{"compound": "triclinic Au4Tl2Sb", "space_group": "P-1", "method": "r2SCAN", "shear modulus [GPa]": 10, "Young's modulus [GPa]": 28}
{"compound": "monoclinic Sr2Pb3O8", "space_group": "C2/m", "method": "r2SCAN", "shear modulus [GPa]": 35, "Young's modulus [GPa]": 93}
{"compound": "cubic trimanganese silicide", "space_group": "Pm-3n", "method": "r2SCAN", "shear modulus [GPa]": 88, "Young's modulus [GPa]": 193}
{"compound": "cubic ZrWTc2", "space_group": "Fm-3m", "method": "r2SCAN", "shear modulus [GPa]": 119, "Young's modulus [GPa]": 309}
{"compound": "trigonal Ti3CN2", "space_group": "P-3m1", "method": "r2SCAN", "shear modulus [GPa]": 206, "Young's modulus [GPa]": 498}
{"compound": "tetragonal thorium nitride chloride", "space_group": "P4/nmm", "method": "r2SCAN", "shear modulus [GPa]": 45, "Young's modulus [GPa]": 115}
{"compound": "L12 Cu3Ag", "space_group": "Pm-3m", "method": "r2SCAN", "shear modulus [GPa]": 47, "Young's modulus [GPa]": 128}
{"compound": "rocksalt lanthanum monosulfide", "method": "r2SCAN", "shear modulus [GPa]": 42, "Young's modulus [GPa]": 107}
{"compound": "cubic Ti4Rh7Ge6", "space_group": "Im-3m", "method": "r2SCAN", "shear modulus [GPa]": 89, "Young's modulus [GPa]": 230}
{"compound": "cubic cobalt mononitride", "space_group": "F-43m", "method": "PBEsol", "shear modulus [GPa]": 52, "Young's modulus [GPa]": 147}
{"compound": "monoclinic Cd2ZnTe3", "space_group": "Cc", "method": "r2SCAN+rVV10", "shear modulus [GPa]": 17, "Young's modulus [GPa]": 45}
{"compound": "trigonal NaSc2S3", "space_group": "P-3m1", "method": "r2SCAN", "shear modulus [GPa]": 46, "Young's modulus [GPa]": 113}